Calculated properties

Si(100)(2×1) with two Cl atoms per dimer (one on each Si), etch step Cl2(g) → Cl (on the site's neighbour Si) + Cl (on the site's own Si), with the surface's Si-Si (the named bond) parted (the first reaction of Cl2 near the Si-Si dimer bond of (*O)(*Si)(*SiCl)SiCl; O inserted in one of its back bonds), 1.18 nm² supercell / HSE06-D3(BJ)//r2SCAN+rVV10 with a ωB97M-V cluster correction (remark: not checked against measurements) / binding energy of the reactant to the surface (negative if bound): -0.18 eV / E(product) − E(separated reactants): -2.47 eV
hydrogen-covered Si(001) with a (2×1) reconstruction, reaction GeH3SiH3(g) + H* → SiH3* + GeH4(g) (exchange with a surface group; the two bonds swap partners) at a surface Ge atom next to Ge, 2.36 nm² surface cell / HSE06-D3(BJ)//r2SCAN+rVV10 with a ωB97M-V cluster correction (remark: not checked against measurements) / initial-state adsorption energy ΔE_ads (negative if energetically favourable): -0.49 eV / energy of the separated products relative to the separated reactants: -0.35 eV / ΔE_rxn from separated reactants to products still adsorbed on the surface: -0.58 eV / desorption energy of the gaseous byproduct: 0.23 eV
alpha-cristobalite SiO2 (101) surface, single silanol coverage 4.9 /nm², reaction O-Hf(C5H5)(NMe2)2* + H2O2 → O-Hf(C5H5)(NMe2)(OOH)* + HNMe2 (co-reactant's ligand exchange; following O-H* + HfCp(NMe2)3 → O-Hf(C5H5)(NMe2)2* + HNMe2; the grafted Hf is bonded to one O of the surface), surface cell area 1.63 nm² / ωB97M-V//r2SCAN+rVV10 (remark: not checked against measurements) / binding energy before reaction (negative if bound): -0.71 eV / overall reaction energy, from separated reactants to separated products: -0.56 eV / E_rxn at the most stable site found (separated products vs. separated reactants): -0.87 eV / reaction energy to the adsorbed product state, referenced to the separated reactants, before desorption: -1.27 eV / desorption energy E_des (gaseous product): 0.72 eV
otherwise H-saturated 4H-SiC(000-1), reaction C2H4(g) → C2H4* (addition to dangling bonds; one C atom bonds to each site) at two neighbouring top atoms (bare C and bare C), surface cell area 0.98 nm² / rev-vdW-DF2//r2SCAN+rVV10 (remark: not checked against measurements; a structure isn't fully relaxed; its electronic state is in doubt) / binding energy before reaction (negative if bound): -0.22 eV
bare monoclinic HfO2(001), etch step PF3(g) → F (on 2 Hf) + PF2 (on 1 Hf and 1 O) (PF3 breaking its P-F bond), 1.06 nm² cell / RPBE//r2SCAN+rVV10 (remark: not checked against measurements; the surface is metastable, as it has a lower form) / initial-state adsorption energy E_ads (negative values indicate binding): 0.15 eV / E(product) − E(separated reactants): -1.89 eV
Ge(100)(2×1) with two Cl atoms per dimer (one on each Ge), etch step (*Ge)2(*GeCl)GeCl + H2O(g) → (*Ge)2GeCl(OH) + *GeHCl (H2O breaking the Ge-Ge dimer bond), 1.28 nm² supercell / HSE06-D3(BJ)//r2SCAN+rVV10 (remark: not checked against measurements) / binding energy of the reactant to the surface (negative if bound): -0.31 eV / E(product) − E(separated reactants): 0.69 eV / relative energy of the product at the best site found (separated reactants as zero): 0.56 eV
clean Cu(111) slab, etch step CH3F(g) → CH3 (on 3 Cu) + F (on 3 Cu) (CH3F breaking its C-F bond), surface unit cell of 0.88 nm² / RPBE//r2SCAN+rVV10 (remark: not checked against measurements) / initial-state adsorption energy E_ads (negative values indicate binding): 0.21 eV / E(product) − E(separated reactants): 0.35 eV
bare bixbyite In2O3(111), etch step CF4(g) → CF3 (on 1 O) + F (on 2 In) (CF4 breaking its C-F bond), 1.78 nm² cell / HSE06-D3(BJ)//r2SCAN+rVV10 (remark: not checked against measurements) / binding energy of the reactant to the surface (negative if bound): -0.23 eV / E(product) − E(separated reactants): -2.14 eV
SnF4(001), ligand transfer F* + Al(CH3)3 → CH3* + AlF(CH3)2, which hands CH3 to a top Sn atom (originally bonded to 6 F), surface unit cell of 1.65 nm² / HSE06-D3(BJ)//r2SCAN+rVV10 (remark: not checked against measurements; its electronic state is in doubt) / initial-state adsorption energy E_ads (negative values indicate binding): -0.50 eV
β-Si3N4(0001) terminated with 6.0 NH2 and 6.0 NH groups per nm², reaction N-SiH2(NEt2)* + H → N-SiH2* + HNEt2 (ligand's removal by a hydrogen atom; following N-H* + SiH2(NEt2)2 → N-SiH2(NEt2)* + HNEt2; the grafted Si is bonded to one NH of the surface), surface cell area 1.50 nm² / HSE06-D3(BJ)//r2SCAN+rVV10 with a CCSD(T) cluster correction (remark: not checked against measurements) / binding energy before reaction (negative if bound): 0.01 eV / overall reaction energy, from separated reactants to separated products: 0.03 eV
adsorbate-free GaN(10-10), etch step COF2(g) → COF (on 1 Ga and 1 N) + F (on 1 Ga) (COF2 breaking its C-F bond), 0.99 nm² supercell / RPBE//r2SCAN+rVV10 (remark: not checked against measurements; the path starts from an adduct) / binding energy of the reactant to the surface (negative if bound): -1.11 eV
bare GaAs (001) face with the α variant of the centered 4×4 reconstruction, reaction Ga(CH3)3(g) → Ga(CH3)2* + CH3* (dissociative adsorption; Ga(CH3)2 goes to the As atom and CH3 to the Ga atom) at the two atoms of one dimer (bare Ga and bare As), central dimer of the block, 1.28 nm² surface cell / HSE06-D3(BJ)//r2SCAN+rVV10 (remark: not checked against measurements) / binding energy before reaction (negative if bound): -0.71 eV / energy of the product relative to the separated reactants: -1.59 eV